Calculated properties

## W2Ag (Fmmm)
EAM (force field) results
K0: 203 GPa

## Fe2Co3Ni3 (P-4m2)
PET-OMat-S (machine-learned potential) results
K0: 175 GPa

## 3C-SiC (F-43m)
PBE results
K0: 213 GPa
measured: bulk modulus = 224 GPa (β (cubic))

## Ti5C2N3 (I4/mmm)
GFN1-xTB (tight binding) results
K0: 253 GPa

## ordered AlAs0.25P0.75 (P-43m)
PBEsol results
K0: 83 GPa

## Y2ScAlO6 (P-6m2)
MACE-MPA-0 (machine-learned potential) results
K0: 150 GPa

## ZrSnS4 (P2/m)
PET-MAD-S 1.6+D3(BJ) (machine-learned potential) results
K0: 35 GPa

## GaAlPSb (P3m1)
PBE results
K0: 56 GPa

## Sn3GeSi4C8 (R3m)
PET-MAD-S 1.6 (machine-learned potential) results
K0: 181 GPa

## In4GaP2As3 (R3m)
PET-OMat-S (machine-learned potential) results
K0: 53 GPa

## GaAl5N6 (P31m)
SevenNet-l3i5 (machine-learned potential) results
K0: 192 GPa

## Cd2AsI (P3m1)
LDA results
K0: 32 GPa

## CuAu7 (Fm-3m)
EAM (force field) results
K0: 165 GPa

## Ta2VC3 (P-3m1)
PET-OMat-S (machine-learned potential) results
K0: 298 GPa

## CdPdO2 (Pmna)
MACE-MPA-0 (machine-learned potential) results
K0: 122 GPa

## In5GaP5Sb (P3m1)
PET-OMat-S (machine-learned potential) results
K0: 54 GPa

## NaCd3 (Fm-3m)
MACE-MPA-0 (machine-learned potential) results
K0: 28 GPa

## SnPb3Se4 (Pm-3m)
PET-OMAD-S (machine-learned potential) results
K0: 48 GPa

## Be4Zn6SeS3Te6 (Pm)
PET-MAD-S 1.6 (machine-learned potential) results
K0: 57 GPa

## Na3Sc3Ag6AsP5 (P3)
PET-MAD-S 1.6 (machine-learned potential) results
K0: 67 GPa

## Ti4Ta2HfVSi8 (Cmmm)
PET-OMat-S (machine-learned potential) results
K0: 142 GPa

## ZrSn3C4 (P-43m)
PET-OMAD-S (machine-learned potential) results
K0: 131 GPa

## Sn8Sb4BrCl3 (R-3m)
MACE-MPA-0 (machine-learned potential) results
K0: 31 GPa

## AlIn2Ga2P5 (I-4m2)
PET-OMAD-S (machine-learned potential) results
K0: 73 GPa